L12 AuCu3 [Pm-3m], (111) surface, 6.6 Å film by GGA-PBE => γ_surf 1.1 J/m2
MnFe2Co [P3m1], (11-20) facet, d_slab = 7.3 Å by GGA-PBEsol (remark: doubtful) => γ_surf 4.0 J/m2
PdF2-type magnesium fluoride, (001) facet, d_slab = 7.5 Å by GGA-PBE => γ_surf 0.7 J/m2
PbSnSe2 [R-3m], (11-20) facet, d_slab = 6.4 Å by GGA-PBE (remark: doubtful: it includes the strain energy of another functional's geometry) => γ_surf 0.5 J/m2
YHfCoNi [Pmc21], (010) facet, d_slab = 5.1 Å by GGA-PBE => γ_surf 1.4 J/m2
C40 VSi2 [P6422], (0001) surface, 6.4 Å film by MACE-MPA-0 (machine-learned potential) => γ_surf 1.9 J/m2
FeNiB2 [Pmn21], (010) facet, d_slab = 20.8 Å by GGA-PBE (remark: doubtful) => γ_surf 2.4 J/m2
TiCrC2 [R-3m], (10-10) facet, d_slab = 5.1 Å by PET-OMat-S (machine-learned potential) => γ_surf 2.7 J/m2
BZO [I4/mcm], (100) facet, d_slab = 11.9 Å by GGA-PBE => γ_surf 1.1 J/m2
RuIr [P-3m1], (10-10) facet, d_slab = 9.4 Å by MACE-MPA-0 (machine-learned potential) => γ_surf 2.8 J/m2
Zn2CdO3 [Cmc21], (100) facet, d_slab = 5.1 Å by r2SCAN+D4 (remark: doubtful: it includes the strain energy of another functional's geometry) => γ_surf 1.2 J/m2
Cd2HgTe3 [I-4m2], (100) facet, d_slab = 9.4 Å by GGA-PBE => γ_surf 0.2 J/m2
W2Co2CSe [Pmn21], (100) facet, d_slab = 3.8 Å by GGA-PBEsol => γ_surf 1.4 J/m2
GeSi2C2Sn [P3m1], (11-20) facet, d_slab = 3.5 Å by GGA-PBEsol => γ_surf 0.9 J/m2
Ta2NbCN2 [Amm2], (010) surface, 4.6 Å film by GGA-PBEsol (remark: doubtful: it includes the strain energy of another functional's geometry) => γ_surf 3.6 J/m2
CuSi2N3 [Cmc21], (110) facet, d_slab = 9.5 Å by GGA-PBEsol => γ_surf 1.6 J/m2